## Ti$_6$BTe$_2$ (P$\bar{6}$2m)
r2SCAN meta-GGA results
Ti–B nearest-neighbor distance: 2.36 angstrom
Ti–Te nearest-neighbor distance: 2.79 angstrom

## C14 SrMg$_2$
r2SCAN meta-GGA results
shortest Mg–Mg bond length: 3.20 angstrom
Sr–Mg nearest-neighbor distance: 3.74 angstrom

## KPtS$_2$O$_9$ (P$\bar{1}$)
r2SCAN meta-GGA results
shortest O–O bond length: 1.25 angstrom
S–O nearest-neighbor distance: 1.44 angstrom
Pt–O nearest-neighbor distance: 2.00 angstrom
K–O nearest-neighbor distance: 2.81 angstrom

## NaCoZrSe$_3$ (P2$_1$/m)
r2SCAN meta-GGA results
Co–Se nearest-neighbor distance: 2.40 angstrom
Zr–Se nearest-neighbor distance: 2.64 angstrom
Na–Se nearest-neighbor distance: 2.96 angstrom

## MgZn$_2$Ga$_2$ (I4/mmm)
r2SCAN meta-GGA results
shortest Ga–Ga bond length: 2.43 angstrom
Zn–Ga nearest-neighbor distance: 2.54 angstrom
Mg–Ga nearest-neighbor distance: 3.03 angstrom

## Cs$_3$RbAu$_2$P$_2$ (Pm)
r2SCAN+rVV10 results
Au–P nearest-neighbor distance: 2.40 angstrom
Rb–P nearest-neighbor distance: 3.53 angstrom
Cs–P nearest-neighbor distance: 3.55 angstrom
Cs–Rb nearest-neighbor distance: 3.63 angstrom

## Ti$_5$NiRu$_4$ (P4/mmm)
r2SCAN meta-GGA results
Ti–Ni nearest-neighbor distance: 2.61 angstrom
Ti–Ru nearest-neighbor distance: 2.64 angstrom

## C$_{10}$H$_{12}$CdN$_{10}$O$_4$S$_2$ (P2$_1$/c)
r2SCAN+rVV10 results
Cd–N nearest-neighbor distance: 2.26 angstrom

## Sr$_2$ScNpS$_6$ (P2$_1$/c)
r2SCAN meta-GGA results
Sc–S nearest-neighbor distance: 2.56 angstrom
Np–S nearest-neighbor distance: 2.59 angstrom
Sr–S nearest-neighbor distance: 2.99 angstrom

## YPd$_4$Pt (C2/m)
r2SCAN meta-GGA results
shortest Pd–Pd bond length: 2.79 angstrom
Pd–Pt nearest-neighbor distance: 2.82 angstrom
Y–Pd nearest-neighbor distance: 2.84 angstrom

## ScNiIn$_2$ (I4/mmm)
r2SCAN meta-GGA results
Ni–In nearest-neighbor distance: 2.65 angstrom
Sc–Ni nearest-neighbor distance: 2.76 angstrom
shortest In–In bond length: 3.11 angstrom

## ZnAl$_2$Te$_4$ (Fd$\bar{3}$m)
r2SCAN+rVV10 results
Zn–Te nearest-neighbor distance: 2.65 angstrom
Al–Te nearest-neighbor distance: 2.79 angstrom

## Re4Xe3O10F14 (P-1)
r2SCAN+rVV10 results
Re–O nearest-neighbor distance: 1.67 angstrom
Re–F nearest-neighbor distance: 1.85 angstrom
Xe–O nearest-neighbor distance: 1.98 angstrom

## SrMgSnSe$_4$ (Fdd2)
r2SCAN+rVV10 results
Sn–Se nearest-neighbor distance: 2.51 angstrom
Mg–Se nearest-neighbor distance: 2.53 angstrom
Sr–Se nearest-neighbor distance: 3.20 angstrom

## EuNpO3 (Pnma)
r2SCAN meta-GGA results
Np–O nearest-neighbor distance: 2.25 angstrom
Eu–O nearest-neighbor distance: 2.43 angstrom

## FeSc$_7$Cl$_{12}$ (R$\bar{3}$)
r2SCAN meta-GGA results
Fe–Sc nearest-neighbor distance: 2.38 angstrom
Sc–Cl nearest-neighbor distance: 2.51 angstrom

## TaCoRhCu (Pmmm)
r2SCAN meta-GGA results
Rh–Cu nearest-neighbor distance: 2.58 angstrom
Ta–Co nearest-neighbor distance: 2.58 angstrom

## NaBaBi (P-62m)
r2SCAN+rVV10 results
Na–Bi nearest-neighbor distance: 3.29 angstrom
Ba–Bi nearest-neighbor distance: 3.60 angstrom

## Y$_2$Au$_3$In$_5$ (Cmc2$_1$)
r2SCAN meta-GGA results
Au–In nearest-neighbor distance: 2.74 angstrom
Y–Au nearest-neighbor distance: 2.98 angstrom
Y–In nearest-neighbor distance: 3.24 angstrom

## MgO (R$\bar{3}$m)
r2SCAN meta-GGA results
Mg–O nearest-neighbor distance: 2.10 angstrom

## CaMgSnF$_6$ (P312)
r2SCAN meta-GGA results
Mg–F nearest-neighbor distance: 2.00 angstrom
Ca–F nearest-neighbor distance: 2.24 angstrom
Sn–F nearest-neighbor distance: 2.43 angstrom

## RbPSeS$_2$ (Immm)
r2SCAN+rVV10 results
P–S nearest-neighbor distance: 1.98 angstrom
P–Se nearest-neighbor distance: 2.31 angstrom
Rb–S nearest-neighbor distance: 3.50 angstrom

## C22H16Cl2N6O4 (P-1)
r2SCAN+rVV10 results
H–O nearest-neighbor distance: 1.06 angstrom
C–H nearest-neighbor distance: 1.08 angstrom
C–N nearest-neighbor distance: 1.15 angstrom
C–O nearest-neighbor distance: 1.23 angstrom
shortest C–C bond length: 1.37 angstrom
C–Cl nearest-neighbor distance: 1.72 angstrom

## Sr2CaAl (P4/mmm)
r2SCAN meta-GGA results
Sr–Al nearest-neighbor distance: 3.41 angstrom
shortest Ca–Ca bond length: 3.99 angstrom

## CaIr$_2$Ga$_2$ (P4/nmm)
r2SCAN meta-GGA results
Ir–Ga nearest-neighbor distance: 2.47 angstrom
Ca–Ga nearest-neighbor distance: 3.20 angstrom

## Ba$_2$Pd$_2$Si (Fdd2)
r2SCAN meta-GGA results
Pd–Si nearest-neighbor distance: 2.53 angstrom
Ba–Pd nearest-neighbor distance: 3.20 angstrom

## AgAu$_8$Ge$_2$ (C2/m)
r2SCAN meta-GGA results
Au–Ge nearest-neighbor distance: 2.53 angstrom
Ag–Au nearest-neighbor distance: 2.88 angstrom

## Bi2MnGaO6 (P1)
r2SCAN+U results
Ga–O nearest-neighbor distance: 1.90 angstrom
Mn–O nearest-neighbor distance: 1.91 angstrom
Bi–O nearest-neighbor distance: 2.22 angstrom

## rubidium cerium iodide (Rb2CeI6) (P21/c)
r2SCAN+rVV10 results
Ce–I nearest-neighbor distance: 3.01 angstrom
Rb–I nearest-neighbor distance: 3.65 angstrom

## WTe$_3$O$_{12}$ (P2)
r2SCAN meta-GGA results
W–O nearest-neighbor distance: 1.87 angstrom
Te–O nearest-neighbor distance: 1.91 angstrom

## Y2RhGa8 (P4/mmm)
r2SCAN meta-GGA results
Rh–Ga nearest-neighbor distance: 2.52 angstrom
shortest Ga–Ga bond length: 2.69 angstrom
Y–Ga nearest-neighbor distance: 2.98 angstrom

## Li$_2$BaP$_4$ (Fddd)
r2SCAN meta-GGA results
shortest P–P bond length: 2.21 angstrom
Li–P nearest-neighbor distance: 2.60 angstrom
Ba–P nearest-neighbor distance: 3.30 angstrom